An O atom (bonded to 1 In, 1 Ga and 1 Zn; 3.99 Å from the defect) at an O vacancy holding one H (charge -1; as H on metal; the missing O was bonded to 2 In, 1 Ga and 1 Zn; nearest metals In at 1.3 Å, In at 2.1 Å, Ga at 2.3 Å, Zn at 2.7 Å and Ga at 3.4 Å) in amorphous InGaZnO4 (cooled at 3 K/ps) was studied in LAK on r2SCAN geometries (remark: such values missed their lab check; a learned potential made the glass; metals trap two of the electrons, and in HSE06 such forms are almost never as stable as charge +1), where its oxygen-17 quadrupolar coupling C_Q equals 3.47 MHz.